First-principles data

compound; symmetry; system; method; remark; result
gallium nitride (GaN); P6_3mc; substitutional Sc on the Ga site at the (11-20) prismatic stacking fault, displacement vector 1/2[1-101], charge state 0; r2SCAN; not checked against measurements; E_seg at the site nearest the fault plane, negative for binding -0.181 eV
the gas-phase dissociative ionization e⁻ + Ni(CO)(PF3) → Ni(PF3) + CO⁺ + 2 e⁻; -; -; B2GP-PLYP-D3(BJ)//ωB97X-D3(BJ); not checked against measurements; thermodynamic threshold energy at 0 K 16.16 eV
Mo(110), with half a layer of O in threefold hollows (2×1); -; "surface Mo atom (bonded to H, O and 10 Mo; 1.2 Å below the adsorbate-free surface's top heavy atom) beside reacted imidazole (split into C3H3N2 (on Mo) and H (on Mo)), coverage 0.89 per nm²"; PBEsol ΔSCF on r²SCAN+rVV10 geometries; "its lab check passed, but had no case like this; other products may be lower"; "Mo 3d5/2 XPS peak position on a Fermi-referenced binding-energy scale calibrated with one measured line 228.00 eV; binding energy offset of the molybdenum 3d5/2 photoemission peak from the substrate's own peak 0.11 eV"
amorphous mixed oxide of indium, gallium and zinc in the atomic proportions 3:1:2; -; "O atom (bonded to 2 In and 1 Ga; 3.16 Å from the defect) at interstitial H (charge +1; as a hydroxyl; nearest metals In at 2.6 Å, In at 2.6 Å, In at 2.7 Å, In at 3.1 Å and In at 3.3 Å)"; HSE06 on r²SCAN geometries; "such values missed their lab check; a learned potential made the glass"; C_Q (e²qQ/h) of ¹⁷O 7.08 MHz
HZO (HfZrO4); Cmmm; Ti interstitial defect (Ti_i); HSE06; "a lower state may be missing; less sure for a partly filled d or f shell; a charge may not be stable; the host's gap may be too narrow; this method missed its lab check"; "(+/0) charge transition level above the VBM 4.94 eV; (+/0) charge transition level below the CBM 0.37 eV; (0/−) charge transition level above the VBM 5.01 eV; (0/−) charge transition level below the CBM 0.31 eV"
gas-phase dissociative ionization e⁻ + GeCl2(NCMe) → GeCl2 + MeCN⁺ + 2 e⁻; -; NCMe: acetonitrile; CCSD(T)//ωB97X-D3(BJ); not checked against measurements; thermodynamic threshold energy at 0 K 12.59 eV
α-cristobalite SiO2(101) surface with 4.9 single silanol groups per nm²; -; "Cl atom (in ClF2; bonded to 2 F, and to O of the surface) of reacted ClF3 (split into ClF2HO (with OH from the slab, with no bond to the surface) and F (on Si)), surface coverage 0.61 nm⁻²"; r²SCAN ΔSCF on r²SCAN+rVV10 geometries; "not checked against measurements; other products may be lower; less sure, as electrons probably drifted into a level that the hole pulls down"; "chlorine 2p3/2 core-electron binding energy shift (ΔCEBE) from Cl bonded to 3 F in gaseous ClF3 -2.32 eV; screening contribution to the Cl 2p3/2 binding energy shift with respect to Cl bound to 3 F atoms in gaseous ClF3 -1.16 eV"
dissociation of adsorbed WOF4 into adsorbed WF4 and O on W(110); -; -; rev-vdW-DF2; this method puts whole depositions too far uphill; reaction energy E_rxn, non-interacting separate adsorbates -0.96 eV
dissociation of adsorbed CH3O into adsorbed CH3 and O on Rh(211); -; -; RPBE//rev-vdW-DF2; -; activation energy from the adsorbed reactant 1.50 eV
gas-phase ion-pair formation e⁻ + Rh(allyl)3 → Rh(allyl)2⁺ + allyl⁻ + e⁻; -; -; ωB97M-V//ωB97X-D3(BJ); not checked against measurements; thermodynamic threshold energy at 0 K 7.83 eV
N + In system (two neutral atoms in free space); -; lowest-energy electronic solution found, vs. two non-interacting atoms; scalar-relativistic LDA; not checked against measurements; "potential energy of interaction with the atoms 1 Å apart 49.72 eV; potential energy of interaction with the atoms 1.1 Å apart 30.05 eV; potential energy of interaction with the atoms 1.2 Å apart 17.49 eV; potential energy of interaction with the atoms 1.3 Å apart 9.461 eV; potential energy of interaction with the atoms 1.4 Å apart 4.401 eV; potential energy of interaction with the atoms 1.5 Å apart 1.318 eV"
CCHCHCHCHC(a) → CHCHCHC(a) + CHC(a) on the Si-terminated (111) surface of TiSi2 with the C54 structure; -; -; rev-vdW-DF2; the barrier may be far too high, as the path may not begin at the reactant's lowest pose; "r‡(C–C), breaking bond 1.85 angstrom; absolute value of the transition-state imaginary frequency, frozen slab 297 cm⁻¹; net Bader charge of the adsorbate at the transition state -4.19 e; zero-point energy correction to the forward activation energy -0.11 eV"
clean (0001) surface of ruthenium; -; "reaction [C4H9N]H* + Hf(NMe2)4 → [C4H9N]Hf(NMe2)3* + HNMe2 (Hf(NMe2)4 = tetrakis(dimethylamido)hafnium) at a full inhibitor layer of butylamine (bound by BuNH2 → C4H10N* + ½ H2; 2.5 per nm²), cell footprint 1.57 nm²"; rev-vdW-DF2//r²SCAN+rVV10; "not checked against measurements; an unconfirmed saddle"; "apparent barrier (transition state vs. separated reactants) 0.31 eV; Ea from the adsorbed state 1.14 eV"
gas-phase dissociative ionization e⁻ + NiMe2 → NiMe + CH3⁺ + 2 e⁻; -; -; CCSD(T)//ωB97X-D3(BJ); "not checked against measurements; a ground state's spin is unsure"; thermodynamic threshold energy at 0 K 11.63 eV
an adlayer of OH on Ni/Si-terminated NiSi(111); -; 1.16 nm² cell; RPBE//rev-vdW-DF2; not checked against measurements; "average formation energy per adsorbed species at 0.9 per square nanometre, relative to H2O and H2 in the gas phase -1.09 eV; average formation energy per adsorbed species at 3.5 per square nanometre, relative to H2O and H2 in the gas phase -1.01 eV; average formation energy per adsorbed species at 5.2 per square nanometre, relative to H2O and H2 in the gas phase -0.92 eV; average formation energy per adsorbed species at 6.9 per square nanometre, relative to H2O and H2 in the gas phase -0.83 eV; average formation energy per adsorbed species at 8.6 per square nanometre, relative to H2O and H2 in the gas phase -0.73 eV; average formation energy per adsorbed species at 10.4 per square nanometre, relative to H2O and H2 in the gas phase -0.62 eV"
amorphous mixed oxide of indium, gallium and zinc in the atomic proportions 5:1:6; -; O atom (of those within 4 Å) whose 1s level changes most at an O vacancy (charge 0); LAK on r²SCAN geometries; "such values missed their lab check; a learned potential made the glass; some sites may ionize in a larger cell; some sites include a lasting rearrangement of the glass"; "15-site mean of the magnitude of C_Q = eQV_zz/h for O-17 2.83 MHz; minimum absolute nuclear quadrupole coupling constant C_Q of oxygen-17 among 15 sites 0.92 MHz; largest absolute ¹⁷O NQCC (C_Q) of 15 oxygen sites 5.19 MHz; ¹⁷O C_Q magnitude std. dev. (1σ, 15 sites) 1.18 MHz"
a single Mo adatom on bare Si(100), with buckled dimers (p(2×2)); -; -; transition-state theory on rev-vdW-DF2 with r²SCAN+rVV10's prefactor; "the same calculation in r2SCAN+rVV10 missed its lab check on barriers; it lies within the top layers, so is no ordinary adatom; probably depends on the cell's size; assumes that the spin changes freely along the path"; "single-path hopping rate in the most favourable direction at 25 °C 2.8e-20 s⁻¹; single-path hopping rate in the most favourable direction at 100 °C 1.1e-13 s⁻¹; single-path hopping rate in the most favourable direction at 250 °C 3.7e-06 s⁻¹; single-path hopping rate in the most favourable direction at 400 °C 0.055 s⁻¹"
bare NiAl(110); -; C atom (bonded to O and 2 C, and to Ni of the surface) of intact adsorbed acetone, coverage 1.08 per nm²; PBEsol ΔSCF on r²SCAN+rVV10 geometries; not checked against measurements; core-level C 1s binding-energy shift (relative to C bonded to O and 2 C in gaseous acetone, after adding the adsorbate-free surface's work function) -3.85 eV
gas-phase reaction ZrCl(OH)3 → Zr(OH)3 + Cl; -; -; PBE0-D3(BJ); not checked against measurements; "enthalpy of bond dissociation at 298 K 493.1 kJ/mol; reaction entropy ΔSr (298 K, 1 bar) 125 J/(mol K)"
Ge:Ga (Fd-3m, [Ga] = 2.0×10²⁰ cm⁻³, 0.463% of Ge sites); -; neutral dopants on a regular lattice, r2SCAN cell of the dopant-free crystal, SOC off, L valley used for the CBM; LAK on r²SCAN geometries; not checked against measurements; "EV − EF 0.148 eV; Fermi level position below the conduction band minimum 0.887 eV"
aqueous conversion of [Fe(NO2)(H2O)5]²⁺ (pentagonal bipyramidal, sextet, ligand bound by 2 O) to [Fe(NO2)(H2O)4]²⁺ (octahedral, sextet, ligand bound by 2 O); -; "balanced by liquid water; ligand, in any protonation state: nitrite"; ωB97M-V/SMD//B3LYP-D4 with no outer waters; not checked against measurements; standard Gibbs free energy change at 25 °C 18.2 kJ/mol
amorphous mixed oxide of indium, gallium and zinc in the atomic proportions 2:1:2; -; "H atom (of a hydroxyl; nearest O at 0.997 and 1.70 Å; its O has Ga at 1.91 Å (which has 4 O), Zn at 2.08 Å (5 O), In at 2.57 Å (6 O)) at interstitial H (charge +1; as a hydroxyl; nearest metals Ga at 2.3 Å, Ga at 2.5 Å, Zn at 2.7 Å, Ga at 3.3 Å and In at 3.3 Å)"; r2SCAN; "such values missed their lab check, which had only other elements; a learned potential made the glass; includes a lasting rearrangement of the glass"; "electric quadrupole coupling constant C_Q of the ²H nucleus 0.204 MHz; asymmetry parameter η of the electric field gradient tensor 0.05"
bare monoclinic HfO2(001); -; "O atom (in CH3O; bonded to C, and to Hf of the surface; accepting an H bond from O) of reacted MeOH (split into CH3O (on Hf) and H (on O)), coverage 0.95 per nm²"; PBEsol ΔSCF on r²SCAN+rVV10 geometries; "not checked against measurements; the surface is metastable, as it has a lower form; other products may be lower"; O 1s core-level shift relative to O bonded to H and C in gas-phase methanol -2.07 eV
diffusion of the N self-interstitial along the (11-22) twin boundary in WC-type TaN; -; -; PBEsol; not checked against measurements; "energy barrier to migration along [1-100] 1.76 eV; energy barrier to migration along [11-2-3] 0.34 eV; migration barrier along the easiest direction, referenced to bulk -1.88 eV; migration barrier in the easiest direction minus the bulk's, plus the segregation energy -7.18 eV"
amorphous mixed oxide of indium, gallium and zinc in the atomic proportions 2:2:1; -; "O atom (bonded to 4 In; 3.26 Å from the defect) at interstitial H (charge -1; as H on metal; nearest metals In at 1.9 Å, In at 2.0 Å, Ga at 2.6 Å, Ga at 3.1 Å and In at 3.1 Å)"; r2SCAN; "such values missed their lab check; a learned potential made the glass; usually not the lowest form at this charge"; "C_Q (e²qQ/h) of ¹⁷O 2.55 MHz; asymmetry parameter η of the electric field gradient tensor 0.67"
defect complex of Si_Ga and H near the interface of amorphous Al2O3 on amorphous InGa3Zn2O8; -; distance from interface 1 into the amorphous InGa3Zn2O8: 2.0 Å; r2SCAN; "one site in one model; the passivant doesn't stay bonded at the defect; its depth differs with its charge; not checked against measurements"; energy of reaction for passivation, atoms referenced to H2 molecules, Fermi energy at midgap of a-InGa3Zn2O8 (negative = exothermic) -1.30 eV
the reaction SiCl3N(C(CH3)(NCH3))(CH3)* → Me-amd* + SiCl3* on Si-terminated NiSi2(111); -; Me-amd: N,N'-dimethylacetamidinate; harmonic transition-state theory on r²SCAN+rVV10//rev-vdW-DF2; "the same calculation in rev-vdW-DF2 missed its lab check on barriers; only an estimate, as no saddle converged"; "log10 of the reverse rate constant in s⁻¹ at 300 °C, per site at unit coverages -7.2; log10 of the reactive sticking probability at 300 °C -9.8"
hydroxylated wurtzite ZnO(0001) carrying 5.6 μ-OH per nm², after 0.9 HCl per nm² were adsorbed; -; reaction HCl(g) → HCl(surface, split or whole), simulation cell with a 1.08 nm² cross-section parallel to the surface; HSE06//r²SCAN+rVV10; "not checked against measurements; a rebuilt layer, which a real surface needn't reach; the polar slab has an unscreened field"; average reaction energy from zero to this coverage -2.28 eV
clean TiN(100) surface; -; "reaction [C4H9S]* + Ru(PhEt)(Et-chd) → [C4H9S]Ru(PhEt)* + Et-chd (Ru(PhEt)(Et-chd) = (1-ethyl-1,4-cyclohexadiene)(ethylbenzene)ruthenium) at a full inhibitor layer of butanethiol (bound by BuSH → C4H9S* + ½ H2; 5.6 per nm²), cell footprint 1.78 nm²"; rev-vdW-DF2//r²SCAN+rVV10; "not checked against measurements; from a constrained structure, not a true saddle; its electronic state is in doubt; the reference layer relaxed to a lower form"; "apparent barrier (transition state vs. separated reactants) 6.44 eV; Ea from the adsorbed state 6.91 eV"
the gas-phase dissociative ionization e⁻ + FNO → NF⁺ + O + 2 e⁻; -; -; PBE0-D3(BJ)//ωB97X-D3(BJ); not checked against measurements; thermodynamic threshold energy at 0 K 17.99 eV
InGaZnO4; P2/m; Fe on Ga's site, with its cations ordered, net spin 4 μB at charge +1 and 5 μB at charge 0; r2SCAN; such values missed their lab check; "effective vibrational energy ħΩ of the charge +1 state along the +1/0 configuration coordinate 42 meV; lattice relaxation energy in charge state 0, starting from the relaxed structure of charge state +1 0.99 eV; Huang–Rhys factor in charge state 0, starting from the geometry of charge state +1 21; effective vibrational energy ħΩ of the charge 0 state along the +1/0 configuration coordinate 42 meV"
alpha-Al2O3; R-3c; Mg on Al's site next to interstitial H, in its lowest form at each charge; DD-r²SCAN; "the pair may not be bound; not checked against measurements"; "(0/2−) charge transition level above the VBM 7.19 eV; pressure coefficient of ε(0/-2) − EV 13 meV/GPa; shift per unit pressure of the (0/-2) trap depth measured from the conduction band edge, EC − ET 37 meV/GPa"